We ran GGA-PBEsol on GeSiO4 in P63mc and found that its heat of formation is -2.1 eV per atom.